[DFT-r2SCAN] orthorhombic LaScZn3 (Cmcm): N_5d(EF) of La in states/(eV·La atom) = 1.19, N_4f(EF) of La in states/(eV·La atom) = 0.14, N_3d(EF) of Sc in states/(eV·Sc atom) = 1.09, N_3d(EF) of Zn in states/(eV·Zn atom) = 0.012
[r2SCAN+rVV10] BaSrMgRh (R3m): N_5d(EF) of Ba in states/(eV·Ba atom) = 0.62, N_4d(EF) of Sr in states/(eV·Sr atom) = 0.58, N_4d(EF) of Rh in states/(eV·Rh atom) = 0.36
[r2SCAN+U+rVV10] trigonal NaTlMn2I8 (P-3): N_6s(EF) of Tl in states/(eV·Tl atom) = 0.006, N_6p(EF) of Tl in states/(eV·Tl atom) = 0.022, N_3d(EF) of Mn in states/(eV·Mn atom) = 0.17, N_5p(EF) of I in states/(eV·I atom) = 0.60
[DFT-r2SCAN] cubic ScPd2Cu (Fm-3m): N_3d(EF) of Sc in states/(eV·Sc atom) = 0.63, N_4d(EF) of Pd in states/(eV·Pd atom) = 0.28, N_3d(EF) of Cu in states/(eV·Cu atom) = 0.12
[DFT-r2SCAN] cubic WPd12 (Im-3): N_5d(EF) of W in states/(eV·W atom) = 0.29, N_4d(EF) of Pd in states/(eV·Pd atom) = 0.73
[DFT-r2SCAN] tetragonal SrIr2SnSb (P4/nmm): N_4d(EF) of Sr in states/(eV·Sr atom) = 0.47, N_5d(EF) of Ir in states/(eV·Ir atom) = 0.62, N_5s(EF) of Sn in states/(eV·Sn atom) = 0.027, N_5p(EF) of Sn in states/(eV·Sn atom) = 0.54, N_5s(EF) of Sb in states/(eV·Sb atom) = 0.030, N_5p(EF) of Sb in states/(eV·Sb atom) = 0.32
[DFT-r2SCAN] tetragonal Y3RhCu2 (P4/mmm): N_4d(EF) of Y in states/(eV·Y atom) = 0.69, N_4d(EF) of Rh in states/(eV·Rh atom) = 0.67, N_3d(EF) of Cu in states/(eV·Cu atom) = 0.097
[DFT-r2SCAN] tetragonal Ti5CuSb2 (I4/mcm): N_3d(EF) of Ti in states/(eV·Ti atom) = 1.11, N_3d(EF) of Cu in states/(eV·Cu atom) = 0.19, N_5s(EF) of Sb in states/(eV·Sb atom) = 0.008, N_5p(EF) of Sb in states/(eV·Sb atom) = 0.059
[DFT-r2SCAN] orthorhombic RhPd2Al4 (Cmmm): N_4d(EF) of Rh in states/(eV·Rh atom) = 0.32, N_4d(EF) of Pd in states/(eV·Pd atom) = 0.16, N_3p(EF) of Al in states/(eV·Al atom) = 0.25
[DFT-r2SCAN] hexagonal SrAg3In2 (P63/mmc): N_4d(EF) of Sr in states/(eV·Sr atom) = 0.53, N_4d(EF) of Ag in states/(eV·Ag atom) = 0.047, N_5s(EF) of In in states/(eV·In atom) = 0.048, N_5p(EF) of In in states/(eV·In atom) = 0.62
[DFT-r2SCAN] orthorhombic TiRhPdCu (Pmmm): N_3d(EF) of Ti in states/(eV·Ti atom) = 0.46, N_4d(EF) of Rh in states/(eV·Rh atom) = 0.075, N_4d(EF) of Pd in states/(eV·Pd atom) = 0.052, N_3d(EF) of Cu in states/(eV·Cu atom) = 0.051
[DFT-r2SCAN] Cu2PdSe3 (C2/m): N_3d(EF) of Cu in states/(eV·Cu atom) = 0.42, N_4d(EF) of Pd in states/(eV·Pd atom) = 0.60, N_4p(EF) of Se in states/(eV·Se atom) = 0.83
[DFT-r2SCAN] rhombohedral BaMg2Zn2Ge2 (R-3m): N_5d(EF) of Ba in states/(eV·Ba atom) = 0.53, N_3d(EF) of Zn in states/(eV·Zn atom) = 0.007, N_4s(EF) of Ge in states/(eV·Ge atom) = 0.018, N_4p(EF) of Ge in states/(eV·Ge atom) = 0.19
[DFT-r2SCAN] Pd2Pt4Cu3 (P3m1): N_4d(EF) of Pd in states/(eV·Pd atom) = 1.15, N_5d(EF) of Pt in states/(eV·Pt atom) = 0.86, N_3d(EF) of Cu in states/(eV·Cu atom) = 0.32
[DFT-r2SCAN] C14 CaMg2: N_3d(EF) of Ca in states/(eV·Ca atom) = 0.68
[DFT-r2SCAN] CuNi5Se8 (F-43m): N_3d(EF) of Cu in states/(eV·Cu atom) = 0.27, N_3d(EF) of Ni in states/(eV·Ni atom) = 0.49, N_4p(EF) of Se in states/(eV·Se atom) = 0.51